Simulation summary

- V_O with 2 added H near the a-Al2O3/a-In3GaZn2O8 interface, 2.6 Å into the a-In3GaZn2O8 from interface 1: HSE06 hybrid DFT (remark: one site in one model; the defect moves or rebonds away from this site; a lower structure may be missing; the passivant doesn't stay bonded at the defect; an unsure charge correction; not checked against measurements) binding energy relative to 2 separated H interstitials 5.3 Å deep in amorphous In3GaZn2O8 (positive for binding), with the Fermi level at the a-In3GaZn2O8 VBM -1.86 eV, binding energy relative to 2 separated H interstitials 5.3 Å deep in amorphous In3GaZn2O8 (positive for binding), with the Fermi level at the a-In3GaZn2O8 midgap -1.86 eV
- the gas-phase dissociation SiCl(NH3)⁻ (in loosely held pieces) → Si(NH3)⁻ (as loosely held pieces) + Cl: ωB97M-V//ωB97X-D3(BJ) (remark: not checked against measurements) 0 K dissociation energy 4.34 eV
- monoclinic HfO2 [P21/c, monoclinic], carbon at the oxygen position, charge -1, spin 1/2, on the O site with 4 Hf at a mean 2.20 Å, about C1 symmetry, nucleus: O with 3 Hf at 2.04 to 2.15 Å, 2.91 Å from the atom with the most spin: DD-PBE0 on HSE06 geometries (remark: this charge is never the stable one) a_iso(¹⁷O) -8.34 MHz, ¹⁷O dipolar hyperfine coupling T (A∥ = a_iso + 2T) -4.17 MHz, oxygen-17 quadrupole coupling constant (QCC) -0.72 MHz, local spin population from Voronoi analysis 0.027 electrons
- reaction of adsorbed Mo(NH3)Br4 to form adsorbed Mo(HBr)(NH2)Br3 at the molybdenum/nitrogen-terminated (001) face of beta-phase Mo2N: rev-vdW-DF2 r(N···H) of the scissile bond in the transition structure 1.63 Å, d(Br–H) at the transition state for the incipient bond 1.55 Å, magnitude of the imaginary vibrational wavenumber at the saddle point, slab kept rigid 129 1/cm, net adsorbate charge at the transition state from Bader analysis -1.02 e, zero-point vibrational energy correction to the forward reaction barrier -0.18 eV